Calculated properties

Crystal	Symmetry	Case	Method	Result
(100) tetragonal PrZnSbO surface	P4/nmm	t_film = 8.2 Å	DFT (PBEsol)	⟨dNN⟩ 2.414 Å; film thickness (nucleus to nucleus) 6.689 Å; minimum atomic pair distance r_min 2.178 Å
tetragonal Mg2LaPd2	I4/mmm	Ce_La defect, 1 out of 5	DFT (PBEsol)	average DOS within approximately ±0.4 eV of the Fermi level 1.043 states/eV per atom
tetragonal MgLa2Sn8	P4/mmm	neutral V_Sn defect (site 2 of 3), calculated in a cell of 33 atoms	BEEF-vdW	average DOS within approximately ±0.4 eV of the Fermi level 0.577 states/eV per atom
CrGa2Sb2	Ibam	(010) surface, 11.7 Å film	DFT (PBEsol)	magnetization M 0.39 Bohr magnetons per atom